DFT results

Compound	System	Method	Remark	Mean length of the stretching bonds [Å]
hydroxylated α-cristobalite SiO2(101) (single silanols, 4.9 OH/nm²)	band of the antisymmetric Si-Cl stretch of Cl bonded to Si (2 modes per cell) at the reacting site after the step O-SiMe3* + SiCl4 → O-SiCl3* + SiMe3Cl (earlier: SiMe3(NMe2) binds at O-H and loses NMe2 as HNMe2), computational cell 1.6 nm² in area	rev-vdW-DF2	the product may have lower forms	2.040